NiTa2Te6 [#12] was studied in r2SCAN+rVV10, where its mean interband ε″ (800–2500 nm) equals 12.
Within DFT (r2SCAN), Mg5Sb4 [Cmce] is found to have a mean interband ε″ (800–2500 nm) of 13.